DFT results

Within r2SCAN+rVV10, SnHgAg2Se2S2 in Fmm2, No. 42 (remark: may be too low, without LO-TO splitting) is found to have a highest phonon frequency of 331 cm-1.
1T-ZrSe2 (at 300 K) was studied in r2SCAN+rVV10, where its median speed (heat carriers along the worst direction) equals 1.6 km/s and its median lifetime (heat carriers along the worst direction) equals 46 ps.
Within r2SCAN + SOC, p-type conduction in CdS in P6_3mc, No. 186 is found to have a Seebeck coefficient at 900 K (doping 1e+18 per cm³) of 737 μV/K, a Seebeck coefficient at 900 K (doping 1e+19 per cm³) of 539 μV/K, a Seebeck coefficient at 900 K (doping 1e+20 per cm³) of 343 μV/K and a Seebeck coefficient at 900 K (doping 1e+21 per cm³) of 163 μV/K.
fluorite-type CoSi2 (at 300 K) was studied in r2SCAN meta-GGA (remark: metallic, and in good metals electrons carry most of the heat; the lattice part leaves out scattering by electrons, so may be too high), where its electronic thermal conductivity by Wiedemann Franz at 300 K equals 81 W/(m K), its lattice thermal conductivity equals 24 W/(m K), its isotopically pure lattice thermal conductivity equals 24 W/(m K), its lattice thermal conductivity in 100 nm grains equals 16 W/(m K), its lattice thermal diffusivity equals 8.6 mm²/s, its isochoric heat capacity equals 2.79 MJ/(m³ K) and its heat capacity weighted anharmonic linewidth percent of frequency equals 0.82. Measurements on it find a thermal conductivity of 51 W/(m K) (ceramic, 350 K).
Within r2SCAN+rVV10, Bi6WO12 in R-3 (at 300 K) is found to have a median free path (heat carriers) of 16 nm, a median speed (heat carriers) of 2.1 km/s and a median lifetime (heat carriers) of 7.6 ps.
Al5IrY in P4/mmm, No. 123 was studied in PBEsol + SOC, where its highest phonon energy equals 50 meV.
Ga2Zn3Se6 in R3, No. 146 was studied in r2SCAN meta-GGA (remark: signs depend on the cell's orientation), where its electrons' part of the Pockels coefficient (r33) equals -3.60 pm/V, its electrons' part of the Pockels coefficient (r51) equals 1.06 pm/V, its electrons' part of the Pockels coefficient (r13) equals 1.10 pm/V, its electrons' part of the Pockels coefficient (r11) equals -0.50 pm/V, its electrons' part of the Pockels coefficient (r41) equals 0.00 pm/V and its electrons' part of the Pockels coefficient (r22) equals -0.01 pm/V.
Electron transport in Ti4Ba2O9F2 in C2/m, No. 12 was studied in r2SCAN + SOC, where its highest power factor over relaxation time (300 K) equals 10 ×10¹⁰ W/(m K² s), its highest power factor over relaxation time (600 K) equals 15 ×10¹⁰ W/(m K² s) and its highest power factor over relaxation time (900 K) equals 20 ×10¹⁰ W/(m K² s).
AsPO4 in Pnma was studied in r2SCAN+rVV10 and r2SCAN, where its mean longitudinal polar phonon equals 65 meV.
Within r2SCAN+rVV10 and r2SCAN, GaInZnTe3S in P1, No. 1 (remark: signs depend on the cell's orientation) is found to have a piezoelectric strain coefficient (d11) of -1.2 pC/N, a piezoelectric strain coefficient (d12) of 0.9 pC/N, a piezoelectric strain coefficient (d13) of 0.2 pC/N, a piezoelectric strain coefficient (d14) of 3.0 pC/N, a piezoelectric strain coefficient (d15) of -0.4 pC/N and a piezoelectric strain coefficient (d16) of 0.5 pC/N.
Within r2SCAN meta-GGA, MgCu2-type Pd2Ba is found to have a phonon energy below which half of the resistivity at 77 K lies of 8.5 meV.
Ba2Ni2ClF7 in P21/m (at 300 K) was studied in r2SCAN+U, where its median free path (heat carriers) equals 15 nm, its median speed (heat carriers) equals 2.2 km/s and its median lifetime (heat carriers) equals 6.2 ps.